First-principles data

Formula & Case & Theory & Remark & Peak cross-section of the O K-edge absorption (1st of 4 peaks) [Mb] & Peak cross-section of the O K-edge absorption (2nd of 4 peaks) [Mb] & Peak cross-section of the O K-edge absorption (3rd of 4 peaks) [Mb] & Peak cross-section of the O K-edge absorption (4th of 4 peaks) [Mb] \\
\hline
amorphous InGaZnO4 (cooled at 270 K/ps) & O atom (neighbours In at 2.05 Å (which has 5 O), In at 2.05 Å (5 O), In at 2.10 Å (6 O)), defect-free, quenched sample 1, 1 eV broadening, energy scale calibrated to ZnO's measured peak & r2SCAN with a full core hole & not checked against measurements; a learned potential made the glass & 0.72 & 0.81 & 0.63 & 0.45 \\